DFT results

L10 FeNi | DFT (PBEsol) | average phonon-limited current spin polarization: 75 % | maximum spin polarization of the phonon-limited current over all directions: 77 % | magnitude of the mean spin polarization P of the phonon-limited conductivity: 75 % | phonon-limited resistivity along the most conductive direction at 300 K: 2.64 uOhm cm
cubic Laves phase LuCo2 | DFT (PBEsol) | average phonon-limited current spin polarization: 69 % | maximum spin polarization of the phonon-limited current over all directions: 69 % | magnitude of the mean spin polarization P of the phonon-limited conductivity: 69 % | phonon-limited resistivity along the most conductive direction at 300 K: 26.97 uOhm cm
Co3Ga (P63/mmc) | DFT (PBEsol) | average phonon-limited current spin polarization: 74 % | maximum spin polarization of the phonon-limited current over all directions: 84 % | magnitude of the mean spin polarization P of the phonon-limited conductivity: 74 % | phonon-limited resistivity along the most conductive direction at 300 K: 7.56 uOhm cm
U3P2S (P-3m1) | DFT (PBEsol) | average phonon-limited current spin polarization: -80 % | maximum spin polarization of the phonon-limited current over all directions: 81 % | magnitude of the mean spin polarization P of the phonon-limited conductivity: 80 % | phonon-limited resistivity along the most conductive direction at 300 K: 13.27 uOhm cm